Computed values

GFN1-xTB (tight binding) predicts that AlGa2In2P5 (No. 160) has a volume of 24 A^3/atom. MACE-MPA-0 (machine-learned potential) gives AlGa7P8 (No. 115) (+2.4% biaxial strain in the (001) plane) a strain energy of 8.766 meV atom⁻¹ and an avg. in-plane stress (+ = tension) of 2.775 GPa.